First-principles data

At the PET-OMat-S (machine-learned potential) level, a Ru dopant on a Co site (Ru$_\text{Co}$) in hexagonal intermetallic AlCo (space group P$\bar{6}$m2) (1/18 substitution) shows a substitution energy of -0.2 eV. According to PET-OMat-S+D3(BJ) (machine-learned potential), a substitutional Rb impurity at the K site (6-fold site) in monoclinic K3GaO3 (space group C2/m) (1 in 12) has a substitution energy of 0.3 eV. At the PBE level, a Si dopant on a Sb site (Si$_\text{Sb}$) in rhombohedral Al2 P1 Sb1 (space group R3m) (1/7 substitution) shows a substitution energy of 0.7 eV. At the r2SCAN+rVV10 level, a Se dopant on a S site (Se$_\text{S}$) (next to 3 Re) in hexagonal SnReS$_4$ (tin rhenium sulfide) (space group P$\bar{6}$m2) (1/16 substitution) (remark: doubtful: it includes the strain energy of another functional's geometry) shows a substitution energy of 0.1 eV. At the PBE level, Ni substituting for Ag in Ag (space group Fm-3m) (1 in 27) (remark: doubtful) shows a substitution energy of 0.6 eV. At the LDA level, I substituting for Te (site 2 of 3) in VMoSTe3 (space group P3m1) (1 in 12) (remark: doubtful: it includes the strain energy of another functional's geometry) shows a substitution energy of -0.7 eV. At the PET-MAD-S 1.6 (machine-learned potential) level, an In dopant on a Si site (In$_\text{Si}$) in tetragonal YNi$_2$Si$_2$ (yttrium nickel silicide) (space group I4/mmm) (1/10 substitution) shows a substitution energy of 1.7 eV. According to PET-OMAD-S (machine-learned potential), In substituting for Si (site 3 of 3) in Ge5Si3 (space group P1) (1 in 12) has a substitution energy of 0.7 eV. According to LDA, a Cr dopant on a vanadium site (Cr$_\text{V}$) in trigonal HfVS$_4$ (hafnium vanadium sulfide) (space group P$\bar{3}$m1) (1/4 substitution) (remark: doubtful: it includes the strain energy of another functional's geometry) has a substitution energy of 1.1 eV. According to PBEsol, a P dopant on a C site (P$_\text{C}$) in tetragonal NbC (niobium carbide) (space group I4/mmm) (+1.6% (001) epitaxial strain, dopant fraction 1/16) has a substitution energy of 0.8 eV. According to PBE, a Sb dopant on a Sn site (Sb$_\text{Sn}$) in triclinic Ge3 Si4 Sn1 (space group P1) (1/4 substitution) has a substitution energy of 0.5 eV. According to PBE, an As dopant on a Se site (As$_\text{Se}$) in rhombohedral Cd1 Hg1 Se1 Te1 (space group R3m) (1/7 substitution) has a substitution energy of 1.4 eV. At the r2SCAN level, a B dopant on a C site (B$_\text{C}$) (site 2 of 2) in rhombohedral C3 Hf4 N1 (space group R$\bar{3}$m) (1/12 substitution) (remark: doubtful) shows a substitution energy of 1.4 eV. According to rev-vdW-DF2, an As dopant on a Se site (As$_\text{Se}$) (site 1 of 4) in orthorhombic W$_2$MoReSe$_8$ (tungsten molybdenum rhenium selenide) (space group Pmm2) (1/16 substitution) has a substitution energy of 1.1 eV. According to vdW-DF-C09, an As dopant on a S site (As$_\text{S}$) in rhombohedral Cd1 Mg1 S1 Se1 (space group R3m) (1/7 substitution) (remark: doubtful: it includes the strain energy of another functional's geometry) has a substitution energy of 2.9 eV. According to PBEsol, an As dopant on a Ge site (As$_\text{Ge}$) in monoclinic Ge1 Si4 (space group C2/m) (1/6 substitution) (remark: doubtful: it includes the strain energy of another functional's geometry) has a substitution energy of 0.5 eV. At the MACE-MPA-0 (machine-learned potential) level, a B dopant on a Si site (B$_\text{Si}$) in orthorhombic O4 Si1 Sn1 (space group Cmmm) (1/4 substitution) shows a substitution energy of 3.5 eV. At the r2SCAN level, a Cl dopant on a Te site (Cl$_\text{Te}$) in sphalerite-type CdTe (1/16 substitution) (remark: doubtful: it includes the strain energy of another functional's geometry) shows a substitution energy of 0.5 eV. According to PBE, La substituting for Y (site 3 of 3) in Y3ScO6 (space group R3) (1 in 9) has a substitution energy of 0.4 eV. According to PBE, a Ge dopant on an In site (Ge$_\text{In}$) (site 2 of 4) in trigonal ScIn$_4$GaN$_6$ (scandium indium gallium nitride) (space group P3m1) (1/12 substitution) (remark: doubtful: it includes the strain energy of another functional's geometry) has a substitution energy of -0.1 eV. At the PET-MAD-S 1.6 (machine-learned potential) level, an In dopant on an Al site (In$_\text{Al}$) (next to 8 Al and 4 Cu) in monoclinic intermetallic Al$_2$Cu (space group P2/m) (1/24 substitution) shows a substitution energy of 1.0 eV. At the MACE-MPA-0 (machine-learned potential) level, an O dopant on a C site (O$_\text{C}$) in rhombohedral ScTaC$_2$ (scandium tantalum carbide) (space group R$\bar{3}$m) (1/14 substitution) shows a substitution energy of -3.8 eV. According to PET-OMAD-S (machine-learned potential), a Sn dopant on a Ti site (Sn$_\text{Ti}$) (next to 3 C and 3 N) in trigonal C1 N2 Ti3 (space group P$\bar{3}$m1) (1/12 substitution) has a substitution energy of 6.5 eV. At the PBE level, a Sb dopant on a Te site (Sb$_\text{Te}$) in a sheet of InTe (indium telluride) (1/18 substitution) shows a substitution energy of 1.4 eV. At the PBE level, a Nb dopant on a Ta site (Nb$_\text{Ta}$) in tetragonal Pb$_2$AlTaO$_6$ (lead aluminum tantalum oxide) (space group P4/mmm) (1/4 substitution) (remark: doubtful) shows a substitution energy of 0.6 eV. At the r2SCAN+rVV10 level, Au substituting for Cu in Pt3CuAl4 (space group R3) (1 in 4) (remark: doubtful: it includes the strain energy of another functional's geometry) shows a substitution energy of -0.1 eV. According to PET-MAD-S 1.6 (machine-learned potential), Ge substituting for Ga in Hf2GaSb3 (space group P-4m2) (1 in 4) has a substitution energy of 0.2 eV. According to PET-OMat-S (machine-learned potential), Mg substituting for Na in NaCu3TiSe4 (space group P-43m) (1 in 4) has a substitution energy of 0.6 eV. At the PBEsol level, a Cl dopant on an O site (Cl$_\text{O}$) (next to 1 Ir and 2 Ti) in orthorhombic TiIrO$_4$ (titanium iridium oxide) (space group Cmmm) (1/16 substitution) shows a substitution energy of 2.0 eV. According to PBE, a Si dopant on an In site (Si$_\text{In}$) in monoclinic TlInP$_2$ (thallium indium phosphide) (space group Cm) (biaxially strained by -2% in the (11$\bar{2}$0) plane ({110} in cubic notation), substituted fraction 1/9) has a substitution energy of 0.7 eV. According to RPBE+D3, a Hg dopant on an Au site (Hg$_\text{Au}$) in cubic intermetallic RbAu (space group Pm$\bar{3}$m) (1/16 substitution) (remark: doubtful: it includes the strain energy of another functional's geometry) has a substitution energy of -0.3 eV. According to PBE+D3(BJ), a Br dopant on a S site (Br$_\text{S}$) (next to 3 In) in trigonal Ga1 In1 S1 Se1 (space group P3m1) (1/8 substitution) has a substitution energy of 0.9 eV.